Simulation summary

triclinic ZnS2O6·6H2O in #2
functional: r²SCAN+rVV10
magnitude of the S quadrupole coupling constant: 1.08 MHz
highest ν_NQR(S): 0.548 MHz

rhombohedral zinc chloroborate (Zn3B7O13Cl) in #161
functional: DFT-r2SCAN
magnitude of the Cl quadrupole coupling constant: 5.11 MHz
highest ν_NQR(Cl): 2.56 MHz

trigonal ZrMnSb2 in #164
functional: DFT-r2SCAN
magnitude of the Mn quadrupole coupling constant: 23.0 MHz
highest ν_NQR(Mn): 6.91 MHz
antimony electric field gradient (Vzz): 1.84 ×10²¹ V/m²
quadrupole asymmetry parameter for antimony: 0.00
magnitude of the Sb quadrupole coupling constant: 24.1 MHz
highest ν_NQR(Sb): 7.24 MHz

LaAsO4 in I41/amd
functional: DFT-r2SCAN
magnitude of the As quadrupole coupling constant: 25.3 MHz
highest ν_NQR(As): 12.6 MHz
oxygen electric field gradient (Vzz): 12.6 ×10²¹ V/m²
quadrupole asymmetry parameter for oxygen: 0.05
magnitude of the O quadrupole coupling constant: 7.83 MHz
highest ν_NQR(O): 2.35 MHz

MnCoGa2 in I4/mmm
functional: DFT-r2SCAN
magnitude of the Co quadrupole coupling constant: 78.0 MHz
highest ν_NQR(Co): 16.7 MHz
gallium electric field gradient (Vzz): -3.44 ×10²¹ V/m²
quadrupole asymmetry parameter for gallium: 0.00
magnitude of the Ga quadrupole coupling constant: 14.2 MHz
highest ν_NQR(Ga): 7.11 MHz

Sr2NiB10 in Pbam
functional: DFT-r2SCAN
magnitude of the Ni quadrupole coupling constant: 31.1 MHz
highest ν_NQR(Ni): 15.8 MHz

monoclinic La2MgMoO6 in #14
functional: r²SCAN+U
magnitude of the Mg quadrupole coupling constant: 3.33 MHz
highest ν_NQR(Mg): 0.925 MHz
molybdenum electric field gradient (Vzz): -11.8 ×10²¹ V/m²
quadrupole asymmetry parameter for molybdenum: 0.16
magnitude of the Mo quadrupole coupling constant: 6.27 MHz
highest ν_NQR(Mo): 1.87 MHz

monoclinic ScCu2Au8 in #12
functional: DFT-r2SCAN
magnitude of the Cu quadrupole coupling constant: 3.46 MHz
highest ν_NQR(Cu): 1.73 MHz

orthorhombic SrNi2Si in #59
functional: DFT-r2SCAN
magnitude of the Ni quadrupole coupling constant: 22.2 MHz
highest ν_NQR(Ni): 11.3 MHz
silicon electric field gradient (Vzz): 4.27 ×10²¹ V/m²
quadrupole asymmetry parameter for silicon: 0.23

hexagonal HfRhIn in #189
functional: DFT-r2SCAN
magnitude of the In quadrupole coupling constant: 196 MHz
highest ν_NQR(In): 32.5 MHz

monoclinic Ba2CoF6 in #12
functional: r²SCAN+U
magnitude of the Co quadrupole coupling constant: 111 MHz
highest ν_NQR(Co): 23.8 MHz

NiHfTe in Cmcm
functional: r²SCAN+rVV10
magnitude of the Hf quadrupole coupling constant: 1047 MHz
highest ν_NQR(Hf): 205 MHz
tellurium electric field gradient (Vzz): 16.1 ×10²¹ V/m²
quadrupole asymmetry parameter for tellurium: 0.66

tetragonal PtCuAl4 in #123
functional: DFT-r2SCAN
magnitude of the Al quadrupole coupling constant: 1.57 MHz
highest ν_NQR(Al): 0.439 MHz

monoclinic LaAcCuS4 in #11
functional: DFT-r2SCAN
magnitude of the Cu quadrupole coupling constant: 24.9 MHz
highest ν_NQR(Cu): 14.2 MHz
actinium electric field gradient (Vzz): 9.13 ×10²¹ V/m²
quadrupole asymmetry parameter for actinium: 0.49

trigonal Sr3MnSb2O9 in #164
functional: r²SCAN+U
magnitude of the Sb quadrupole coupling constant: 71.6 MHz
highest ν_NQR(Sb): 21.5 MHz

rhombohedral Y8Sb3Te4S in #166
functional: r²SCAN+rVV10
magnitude of the S quadrupole coupling constant: 1.19 MHz
highest ν_NQR(S): 0.595 MHz

orthorhombic Cd(NH2)I in #51
functional: r²SCAN+rVV10
magnitude of the I quadrupole coupling constant: 89.0 MHz
highest ν_NQR(I): 23.9 MHz

Sc2Ni3Ge in R-3m
functional: DFT-r2SCAN
magnitude of the Ni quadrupole coupling constant: 6.68 MHz
highest ν_NQR(Ni): 3.57 MHz
germanium electric field gradient (Vzz): 0.04 ×10²¹ V/m²
quadrupole asymmetry parameter for germanium: 0.00
magnitude of the Ge quadrupole coupling constant: 0.209 MHz
highest ν_NQR(Ge): 0.035 MHz

trigonal RbLiTcCl6 in #163
functional: r²SCAN+rVV10
magnitude of the Li quadrupole coupling constant: 0.010 MHz
highest ν_NQR(Li): 0.005 MHz
technetium electric field gradient (Vzz): 0.01 ×10²¹ V/m²
quadrupole asymmetry parameter for technetium: 0.51
magnitude of the Tc quadrupole coupling constant: 0.032 MHz
highest ν_NQR(Tc): 0.005 MHz

hexagonal CaLaTe2 in #194
functional: r²SCAN+rVV10
magnitude of the La quadrupole coupling constant: 4.95 MHz
highest ν_NQR(La): 1.06 MHz
tellurium electric field gradient (Vzz): 0.73 ×10²¹ V/m²
quadrupole asymmetry parameter for tellurium: 0.00

rhombohedral rubidium chlorate (RbClO3) in #160
functional: DFT-r2SCAN
magnitude of the Cl quadrupole coupling constant: 57.0 MHz
highest ν_NQR(Cl): 28.5 MHz
oxygen electric field gradient (Vzz): 18.7 ×10²¹ V/m²
quadrupole asymmetry parameter for oxygen: 0.08
magnitude of the O quadrupole coupling constant: 11.6 MHz
highest ν_NQR(O): 3.47 MHz

monoclinic Ba6GeO2 in #12
functional: r²SCAN+rVV10
magnitude of the O quadrupole coupling constant: 0.770 MHz
highest ν_NQR(O): 0.225 MHz

cubic HfVF6 in #225
functional: r²SCAN+U
magnitude of the V quadrupole coupling constant: 0.010 MHz
highest ν_NQR(V): 0.0021 MHz
fluorine electric field gradient (Vzz): 7.07 ×10²¹ V/m²
quadrupole asymmetry parameter for fluorine: 0.00

trigonal CaMgAg2Ga2 in #164
functional: DFT-r2SCAN
magnitude of the Mg quadrupole coupling constant: 2.60 MHz
highest ν_NQR(Mg): 0.781 MHz
silver electric field gradient (Vzz): 5.50 ×10²¹ V/m²
quadrupole asymmetry parameter for silver: 0.00
gallium electric field gradient (Vzz): 7.53 ×10²¹ V/m²
quadrupole asymmetry parameter for gallium: 0.00